Simulation summary

AlZn2SbSO5 (P1), in the ScZn2SbSO5 lattice by r²SCAN (remark: doubtful) => mean high-frequency relative permittivity 5.210, polarization-averaged long-wavelength refractive index 2.283